DFT results

rhombohedral Sc3Ru3ZnGa8 (space group R3m), mid pair | r²SCAN+SOC | near-Fermi-level density of states (DOS, window half-width ≈ 0.4 eV): 0.367 states/eV per atom
rhombohedral CaRuGa2 (space group R-3m), Ru-site Ir, 1/8 substitution | HSEsol | near-Fermi-level density of states (DOS, window half-width ≈ 0.4 eV): 0.368 states/eV per atom
tetragonal RuRhPt2Al4 (space group P4mm), Ru-site Au, 1/4 substitution | HSE06 | near-Fermi-level density of states (DOS, window half-width ≈ 0.4 eV): 0.260 states/eV per atom
hexagonal Ti2Cu3Al (space group P63/mmc), neutral missing Al atom, 36-atom supercell | r²SCAN+D3(BJ)-ATM | near-Fermi-level density of states (DOS, window half-width ≈ 0.4 eV): 0.667 states/eV per atom | degree of spin polarisation around E_F: 15.29 % | max. atomic spin moment m_s: 1.234 Bohr magnetons
trigonal Hf3TaAl2C2 (space group P3m1), Hf-site Y (site 2 of 3), 1/12 substitution | r²SCAN | near-Fermi-level density of states (DOS, window half-width ≈ 0.4 eV): 0.333 states/eV per atom
rhombohedral Ti2AgAl3 (space group R-3m), neutral missing Ag atom, 24-atom supercell | r²SCAN | near-Fermi-level density of states (DOS, window half-width ≈ 0.4 eV): 0.497 states/eV per atom | degree of spin polarisation around E_F: -27.08 %
hexagonal LaNiGa (space group P63/mmc) | WC | near-Fermi-level density of states (DOS, window half-width ≈ 0.4 eV): 0.949 states/eV per atom
orthorhombic Mg3Y2Co2 (space group Cmmm) | r²SCAN | near-Fermi-level density of states (DOS, window half-width ≈ 0.4 eV): 0.765 states/eV per atom
rhombohedral Hf2ZrTi5N8 (space group R3m), Ti-site Cr (site 4 of 5), 6.67% Cr doping | r²SCAN | near-Fermi-level density of states (DOS, window half-width ≈ 0.4 eV): 0.361 states/eV per atom | degree of spin polarisation around E_F: -0.54 % | total magnetic moment per cell: 2.423 Bohr magnetons | max. atomic spin moment m_s: 2.463 Bohr magnetons
orthorhombic MgPdNiO4 (space group Imma), Pd-site Pt, 1/4 substitution | BEEF-vdW | near-Fermi-level density of states (DOS, window half-width ≈ 0.4 eV): 0.284 states/eV per atom | degree of spin polarisation around E_F: 33.26 % | total magnetic moment per cell: 7.601 Bohr magnetons | max. atomic spin moment m_s: 1.490 Bohr magnetons
cubic TiIrCo4 (space group F-43m) | HSE06 | near-Fermi-level density of states (DOS, window half-width ≈ 0.4 eV): 0.625 states/eV per atom | degree of spin polarisation around E_F: -27.13 % | max. atomic spin moment m_s: 2.205 Bohr magnetons
MgSc3Ni2 (space group P4/mmm) | r²SCAN+rVV10 | near-Fermi-level density of states (DOS, window half-width ≈ 0.4 eV): 0.708 states/eV per atom
triclinic Y6Bi2Sb3Te (space group P-1), Sb-site In (site 1 of 2), 1/9 substitution | r²SCAN+SOC | near-Fermi-level density of states (DOS, window half-width ≈ 0.4 eV): 0.219 states/eV per atom
La2Ni4AgP3 (space group P-4m2), neutral Ni vacancy (site 1 of 3), 30-atom cell | PBEsol | near-Fermi-level density of states (DOS, window half-width ≈ 0.4 eV): 0.542 states/eV per atom
B2 IrAl | rev-vdW-DF2 | near-Fermi-level density of states (DOS, window half-width ≈ 0.4 eV): 0.388 states/eV per atom
tetragonal La2ScPt3Si4 (space group P-4m2) | PBEsol | near-Fermi-level density of states (DOS, window half-width ≈ 0.4 eV): 0.437 states/eV per atom